| compound | symmetry | case | theory | remark | result |
|---|---|---|---|---|---|
| gas-phase reaction SnF(OH)3 → Sn(OH)3 + F | - | - | a collision-limit estimate on r2SCAN-D4//PBE0-D3(BJ) | not checked against measurements | upper limit of log10 k∞ (k∞ in s⁻¹) at 200 °C -33.9; upper limit of log10 k∞ (k∞ in s⁻¹) at 300 °C -25.1; upper limit of log10 k∞ (k∞ in s⁻¹) at 400 °C -18.9 |
| Si(100)-(2×1), with one Br on each dimer atom | - | etch step (*Si)2(*SiBr)SiBr + Br(g) → (*Si)2SiBr2 + *SiBr• (Br• breaking the Si-Si dimer bond), 1.18 nm² cell | rev-vdW-DF2//r2SCAN+rVV10 | not checked against measurements; without the halogen atom's spin-orbit coupling | adsorption energy before reaction (negative if bound) -0.46 eV |
| beta-Si3N4 | P63/m | S on N's site, 2c (on the threefold axis) N site, charge +1, no free-carrier scattering, 1e20 defects/cm³, 300 K, relaxation-time approximation | HSE06 (partly with r2SCAN force constants) + T-matrix and Boltzmann transport | the same calculation in r2SCAN missed its lab check on dopants that give free carriers; the defect's scattering is probably a little low; this method makes the pure crystal's conductivity far too high | 50% accumulation frequency of the lattice thermal conductivity 3.6 THz; MFP below which phonons contribute 50% of the lattice thermal conductivity 410 nm |
| low-density amorphous InGaZnO4 (5.24 g/cm³) | - | O atom (bonded to 2 Ga and 1 Zn; 3.05 Å from the defect) at an O vacancy holding one H (charge +1; as H on metal; the missing O was bonded to 2 In and 2 Zn; nearest metals Zn at 1.7 Å, In at 2.3 Å, Zn at 2.4 Å, In at 2.8 Å and Zn at 4.3 Å) | r²SCAN | not checked against measurements; a learned potential made the glass; includes a lasting rearrangement of the glass; without the cell's charged background, about 0.2 eV higher per unit of positive charge; with the core hole its sign may differ | O 1s XPS binding energy shift (initial-state approximation) referenced to the mean of all O sites in the defect-free film 0.12 eV; initial-state O 1s core-level binding energy shift relative to the same atom in the defect-free structure -0.10 eV |